| formula | symmetry | method | conduction-electron mean free path at 300 K calculated with r2SCAN plus any correction for spin-orbit interaction [nm] | intrinsic (phonon-limited) resistivity ρe-ph at T = 300 K (r²SCAN plus SOC correction, if any) [μΩ cm] | r2SCAN resistivity of a square wire of width 8 nm at 300 K, including any spin-orbit correction [μΩ cm] | Drude momentum relaxation time of electrons at 300 K in r2SCAN, with any spin-orbit coupling correction included [fs] | ratio of the resistivity along the least conductive direction to that along the most conductive | phonon contribution to the resistivity at T = 300 K along the best-conducting axis [μΩ cm] |
|---|---|---|---|---|---|---|---|---|
| tetragonal ZrHf4C4 | I4/m, No. 87 | the Boltzmann equation for a metal (on r2SCAN's electron-phonon coupling, with PBEsol's spin-orbit correction) | 10.7 | 24.29 | 42.1 | 18.2 | 1.01 | 24.18 |
| Ti2SnSi3 | Pmmn | the Boltzmann equation for a metal (on r2SCAN's electron-phonon coupling, with PBEsol's spin-orbit correction) | 9.7 | 34.48 | 46.4 | 22.3 | 4.62 | 22.89 |